Simulation summary

cinnabar-type CdTe, +1.2% shear strain between [11-20] and [0001] | DFT-r2SCAN | calculated E_g^dir: 0.698 eV; vs measured: unstrained CdTe (zincblende, F-43m): band gap 1.4 eV